Computed values

We ran GGA-PBEsol on La2Co2NiPt in Pmna (2 + 2 superlattice) and found that its average distance between Pt and its 3 nearest neighbours is 2.473 Å.